Crystal, Symmetry, System, Method, Remark, Result
GeSi₁₁, Fmm2, "neutral Si vacancy (V_{Si}) (site 8 of 8), 36-atom cell, Ge-rich", MACE-MPA-0 (machine-learned potential), -, formation energy 2.52 eV
ThOsSi₃, I4mm, -, HSE06, doubtful: it includes the strain energy of another functional's geometry, E_f -0.76 eV atom⁻¹
Hf₄CuGa, P4/mcc, "(101) slab, 4.0 Å film", r2SCAN+SOC, -, vacuum work function 3.74 eV
2H-barium nickel trioxide, P6₃/mmc, "Br replacing O (Br_{O}), 8.33% Br", r2SCAN+rVV10, -, total magnetic moment per cell 1 Bohr magnetons; largest atomic spin magnetic moment 0.808 Bohr magnetons